According to r2SCAN, Mn₆N (space group #162) (+1.6% biaxial strain in the (0001) plane) has a volume per atom of 10.0 A^3/atom.

At the r2SCAN level, Sr₂PtAl₂Ga (space group #187) shows a ρ_calc of 5.296 g/cm3, a ⟨d_NN⟩ of 2.800 Å, a unit cell dimension a of 4.304 Å, a unit-cell edge length c of 9.654 Å and an average distance from the Pt site to its 3 nearest neighbors of 2.485 Å.

At the r2SCAN level, Fr6Se2IBr (space group P-6m2) (remark: without LO-TO splitting) shows a highest phonon wavenumber at q = 0 (without LO–TO splitting) of 140 cm⁻¹.

At the r2SCAN level, Sc₂InAlN₄ (space group #65) (remark: doubtful) shows a m_e* of 0.34 m0.

According to PBEsol, YAg₄Ga (space group #216) has an E_form of -0.19 eV per atom.

According to r2SCAN, Ti₂Bi₅O₁₂ (space group #12) has a volume per atom of 14.0 A^3/atom.

At the PET-OMAD-S (machine-learned potential) level, CsAgC₂ (space group #12) shows a volume per atom of 29.4 A^3/atom.

According to PET-MAD-S 1.6+D3(BJ) (machine-learned potential), AlSbSiS (space group #156) has a min. optical phonon freq. at Γ (imag. as negative) of 80.02 cm⁻¹, an average lattice thermal conductivity at room temperature of 26.53 W/mK, a κ_L perpendicular to c at room temperature of 37.76 W/mK, a κ_L,c(300 K) of 4.058 W/mK and a lattice thermal conductivity (κ_xx + κ_yy + κ_zz)/3 at room temperature with one isotope per element of 27.46 W/mK.

At the r2SCAN level, Sn2C (space group I-4m2) shows a near-Fermi-level density of states (DOS, window half-width ≈ 0.2 eV) of 0.325 states/eV per atom.

At the PBEsol level, YCo₄Ga (space group #216) (-3% uniaxial strain along [001]) shows a volume per atom of 13.2 A^3/atom.

According to r2SCAN, Sn₂GeSi (space group #25) (-0.75% uniaxial strain along [010]) has a volume per atom of 27.7 A^3/atom.

According to r²SCAN+D3(BJ), boron monoselenide (space group #166) (+1.6% biaxial strain in the (0001) plane, other dimensions held) has a strain energy E_s of 7.296 meV per atom and an average of the two in-plane principal stresses (tension taken as positive) of 4.376 GPa.

According to HSE12s, FeCo₄Al₃ (space group #123) has a near-Fermi-level density of states (DOS, window half-width ≈ 0.2 eV) of 0.298 states/eV per atom, a spin polarisation of the electronic states near the Fermi level of -37.01 % and a maximum local spin moment of 3.555 Bohr magnetons.

According to GAM, InGa3AsBi3 (space group Amm2) (+1% biaxial strain in the (001) plane) has a volume per atom of 35.6 A^3/atom.

According to LDA, Sc₂Co₃PtAg₂ (space group #69) has a near-Fermi-level density of states (DOS, window half-width ≈ 0.4 eV) of 0.977 states/eV per atom, a spin polarisation of the electronic states near the Fermi level of -76.72 % and a maximum local spin moment of 1.057 Bohr magnetons.

At the HSE06 level, Mg₂STe (space group #156) (-2% uniaxial strain along [0001]) shows a min. optical phonon freq. at Γ (imag. as negative) of 32.21 cm⁻¹.

According to PET-MAD-S 1.6 (machine-learned potential), Y₄Te₃S₄ (space group #12) (+2.4% shear strain between [100] and [010]) has a strain energy E_s of 1.180 meV per atom and a shearing stress of 0.560 GPa.

According to LAK, KCl₂F (space group #123) (remark: doubtful) has a hole effective mass m_h* harmonically averaged over directions of 2.066 m0.

At the r2SCAN level, GaAlN2 (space group R3m) (-1% biaxial strain in the (0001) plane) shows a strain energy E_s of 3.590 meV per atom and an average of the two in-plane principal stresses (tension taken as positive) of -5.082 GPa.

According to r²SCAN+D3(BJ), TeSe₃O₈ (space group #40) (-2% uniaxial strain along [010]) has a volume per atom of 14.9 A^3/atom.

At the HSE03+SOC level, HfV₂Al₄ (space group #139) shows a volume per atom of 15.5 A^3/atom.

At the r2SCAN level, Ti₆Al₂C (space group #225) shows a near-Fermi-level density of states (DOS, window half-width ≈ 0.2 eV) of 1.032 states/eV per atom, a spin polarisation of the electronic states near the Fermi level of -50.95 % and a maximum local spin moment of 0.226 Bohr magnetons.

According to r2SCAN, In₄Al₃PAs₆ (space group #160) (remark: without LO-TO splitting) has a highest phonon wavenumber at q = 0 (without LO–TO splitting) of 388 cm⁻¹.

At the LDA (VWN) level, Td-tungsten(IV) selenide (remark: doubtful: it includes the strain energy of another functional's geometry) shows a total energy per atom referenced to the 2H (trigonal prismatic) polymorph of 107.9 meV per atom.